{"compound": "alpha-SeO2", "method": "r2SCAN+D4", "median ħω of optical transitions [eV]": 7.223}